transition-state theory on rev-vdW-DF2//r²SCAN+rVV10 gives the reaction [C4H9S]* + HfCp(OMe)3 → OMe* + [C4H9S]Hf(C5H5)(OMe)2 (HfCp(OMe)3 = (cyclopentadienyl)trimethoxohafnium) at a full inhibitor layer of butanethiol (bound by BuSH + OH* → C4H9S* + H2O; 3.3 per nm²) on amorphous HfO2 with 6.7 OH/nm² (1.19 nm² supercell, gas pressure 10 Pa) (remark: not checked against measurements; from a constrained structure, not a true saddle; in the adsorbed product the ligand only bridges to the surface; one patch of a glass that a learned potential made; with estimated vibrations) a log10 of the net rate per site in s⁻¹, ignoring competing reactions (150 °C) of -6.1, a log10 of the net rate per site in s⁻¹, ignoring competing reactions (250 °C) of -6.3 and a log10 of the net rate per site in s⁻¹, ignoring competing reactions (350 °C) of -6.5. transition-state theory on HSE06-D3(BJ)//r²SCAN+rVV10 gives the reaction [C10H22Si]H* + RuO4 → [C10H22Si]ORuO2(OH)* at a full inhibitor layer of (dimethylamino)dimethyl(octyl)silane (bound by SiMe2(nOct)(NMe2) + H* → SiC10H23* + C2H7N; 2.8 per nm²), less one molecule per cell, on amorphous SiO2 with 4.1 OH/nm² (1.45 nm² supercell, gas pressure 10 Pa) (remark: not checked against measurements; its electronic state is in doubt; one patch of a glass that a learned potential made; the reference layer relaxed to a lower form; the slab has a lower form; with estimated vibrations) a log10 of the net rate per site in s⁻¹, ignoring competing reactions (150 °C) of -4.1, a log10 of the net rate per site in s⁻¹, ignoring competing reactions (250 °C) of -3.1 and a log10 of the net rate per site in s⁻¹, ignoring competing reactions (350 °C) of -2.4. transition-state theory on optB88-vdW//r²SCAN+rVV10 gives the reaction [C4H9S]* + WOCl4 → Cl* + [C4H9S]WOCl3 at a full inhibitor layer of butanethiol (bound by BuSH → C4H9S* + ½ H2; 6.1 per nm²), less one molecule per cell, on bare W(110) (1.48 nm² cell, gas at 10 Pa) (remark: not checked against measurements; from a constrained structure, not a true saddle; the adsorbed precursor is ionized, so this holds only at about one per cell; the reference layer relaxed to a lower form; the top may be a constrained point on the way into the layer; with estimated vibrations) a log10 of the net rate per site in s⁻¹, ignoring competing reactions (250 °C) of -8.0, a log10 of the net rate per site in s⁻¹, ignoring competing reactions (400 °C) of -2.9 and a log10 of the net rate per site in s⁻¹, ignoring competing reactions (550 °C) of -1.3.